amorphous InGaZnO$_4$ with a low mass density of 5.24 g cm⁻³, O atom (bonded to 1 In, 1 Ga and 2 Zn at 1.89 to 2.21 Å), defect-free, quenched sample 1 / LAK on r²SCAN geometries (remark: such values missed their lab check; a learned potential made the glass; the sign means little, as η is near 1) / electric quadrupole coupling constant C_Q of the O-17 nucleus: 1.57 MHz
trimethylsiloxy-functionalized α-cristobalite SiO$_2$(101) (2.4 OSiMe3 and 2.4 OH per nm²) with adsorbed ClF$_3$, coverage 0.61 per nm², intact / r²SCAN+rVV10 (remark: distant slab atoms move, so it may depend on the cell's size; one of several forms of this termination; at best metastable, as a reacted form is lower in r2SCAN+rVV10) / energy cost of deforming the surface to its adsorbed geometry: 0.15 eV / distortion energy of the adsorbate, E$_{dist}$,ads: 0.05 eV / interaction term of the adsorption energy, with adsorbate and surface in their deformed geometries: -0.91 eV / E$_{ads}$,nl (nonlocal dispersion part of the adsorption energy): -0.29 eV / adsorption ΔZPE: 0.02 eV / largest harmonic wavenumber of the adsorbed species: 707 1/cm